Computed values

r²SCAN+rVV10 run on amorphous SiO2 with 4.1 × 10¹⁴ Si-CH3 groups/cm², etch step (*O)3Si(CH3) + HF(g) + H2O(g) → (*O)3SiF + CH4(g) + H2O(g) (HF replacing CH3, with H2O as the proton's relay), initial d(Si-O) = 1.61, 1.64, 1.66 Å and d(Si-C) = 1.84 Å at the reacting Si, 1.84 Å bond broken, cell area 1.45 nm² (remark: this method missed its lab check on barriers; a lower path may exist; may include the release of crowding strain; one patch of a glass that a learned potential made; one site of one small amorphous model) finished: intrinsic activation barrier (referenced to the adsorbed reactants) = 2.48 eV, barrier height relative to the separated reactants = 1.35 eV, reverse barrier height measured from the adsorbed product state = 3.54 eV
ωB97M-V//r²SCAN+rVV10 run on β-Si3N4 (0001) surface with NH2 and NH densities of 6.0 and 6.0 nm⁻², respectively, reaction N-W(NtBu)2(NMe2)* + NH3 → N-W(NtBu)2(NH2)* + HNMe2 (co-reactant's ligand exchange; following N-H* + W(NtBu)2(NMe2)2 → N-W(NtBu)2(NMe2)* + HNMe2; the grafted W is bonded to one NH of the surface), lateral cell area of 1.50 nm² (remark: r2SCAN+rVV10 missed its lab check on barriers) finished: transition-state energy relative to the adsorbed state = 1.13 eV, transition state energy with respect to the isolated reactants = 0.86 eV, activation energy of the reverse reaction starting from the adsorbed products = 0.98 eV, overall reaction barrier, maximum energy rise from any state to a subsequent state, including product desorption = 1.13 eV
RPBE//r²SCAN+rVV10 run on (2×1)-reconstructed Si(100) carrying one Cl on every dimer atom, etch step (*Si)2(*SiCl)GeCl + Cl2(g) → (*Si)2GeCl2 + *SiCl2 (Cl2 breaking the Ge-Si dimer bond; Ge in place of the reacting Si atom), A = 1.18 nm² per surface cell (remark: r2SCAN+rVV10 missed its lab check on barriers; a lower path may exist; its electronic state is in doubt) finished: ΔE‡ relative to the adsorbed state = 1.90 eV, TS energy relative to separated reactants = 2.03 eV, reverse reaction barrier = 1.77 eV, overall barrier (largest rise from any state to a later one) = 2.03 eV
HSE06-D3(BJ)//r²SCAN+rVV10 run on NH2/NH3-terminated AlN(0001), with NH2 on 3/4 and NH3 on 1/4 of the topmost Al atoms, reaction N-H* + HfCl4 → N-HfCl3* + HCl, slab cell with a surface area of 1.00 nm² (remark: r2SCAN+rVV10 missed its lab check on barriers; the polar slab has an unscreened field) finished: ΔE‡ (from the adsorbed state) = 1.06 eV, TS energy relative to separated reactants = -0.92 eV